Calculated properties

With DFT-PBEsol, we obtain for cubic Ba₂Rh (space group Fm3̄m) (on the lattice of Sr2Rh) a mean nearest-neighbor separation of 3.121 Å and a ⟨d_NN⟩ (Ba site, 4-fold coordination) of 3.121 Å.
Calculations on Ta2PtAl3 (space group P63/mmc) (on the lattice of Ta2NiAl3) with DFT-r2SCAN yield a mean nearest-neighbor separation of 2.576 Å and a ⟨d_NN⟩ (Pt site, 6-fold coordination) of 2.470 Å.
Calculations on Lu2NS (space group R3m) (on the lattice of Sc2NS) with DFT-r2SCAN yield a mean nearest-neighbor separation of 2.360 Å and a ⟨d_NN⟩ (Lu site, 3-fold coordination) of 2.290 Å.
Calculations on trigonal InAl₃P₃Sb (space group P3m1) (on the lattice of GaAl3P3Sb) with DFT-r2SCAN yield a mean nearest-neighbor separation of 2.392 Å and a ⟨d_NN⟩ (In site, 4-fold coordination) of 2.486 Å.
With DFT-r2SCAN, we obtain for cubic NbRh₃ (space group Pm3̄m) (+3% biaxial strain in the (110) plane, other dimensions held) a mean nearest-neighbor separation of 2.734 Å, a minimum first-shell distance around Rh of 2.734 Å and a d_max from Rh to its first coordination shell of 2.816 Å.
With r2SCAN+rVV10, we obtain for trigonal SnCdTe₂ (space group P3m1) (on the lattice of SnZnTe2) a mean nearest-neighbor separation of 2.782 Å and a ⟨d_NN⟩ (Cd site, 4-fold coordination) of 2.727 Å.
With DFT-r2SCAN, we obtain for B2 MnPd (space group Pm3̄m) (+2.4% biaxial strain in the (001) plane, other dimensions held) (remark: not the ground state) a mean nearest-neighbor separation of 2.737 Å, a minimum first-shell distance around Pd of 2.737 Å and a d_max from Pd to its first coordination shell of 2.737 Å.
With DFT-r2SCAN, we obtain for WPt2Cu (space group Pmmm) (on the lattice of WRh2Cu) a mean nearest-neighbor separation of 2.652 Å and a ⟨d_NN⟩ (Pt site, 12-fold coordination) of 2.689 Å.
Calculations on cubic MgZrIrIn (space group F4̄3m) (+3% biaxial strain in the (001) plane, other dimensions held) with DFT-r2SCAN yield a mean nearest-neighbor separation of 2.914 Å, a minimum first-shell distance around Ir of 2.914 Å and a d_max from Ir to its first coordination shell of 2.914 Å.
Calculations on trigonal In₂Ga₂STe₃ (space group P3m1) (+3% biaxial strain in the (0001) plane, other dimensions held) with r2SCAN+D3(BJ) yield a mean nearest-neighbor separation of 2.643 Å, a minimum first-shell distance around Ga of 2.441 Å and a d_max from Ga to its first coordination shell of 2.709 Å.
With DFT-HSE06, we obtain for rhombohedral Rb₂AuBr (space group R3m) (on the lattice of Rb2AuI) a mean nearest-neighbor separation of 3.636 Å and a ⟨d_NN⟩ (Br site, 6-fold coordination) of 3.630 Å.
Calculations on ZnInSn (space group P4/nmm) (on the lattice of ZnInGa) with DFT-PBEsol yield a mean nearest-neighbor separation of 2.662 Å and a ⟨d_NN⟩ (Sn site, 8-fold coordination) of 2.834 Å.